First-principles data

Q: What does r²SCAN+rVV10 give for Ag$_{4}$Rb$_{3}$Cl$_{9}$ (No. 166)?
A: The bulk modulus B$_{0}$ is 33 GPa.

Q: What does r²SCAN give for IrRh$_{2}$ScB (No. 123)?
A: The formation energy per atom is -0.8 eV atom⁻¹.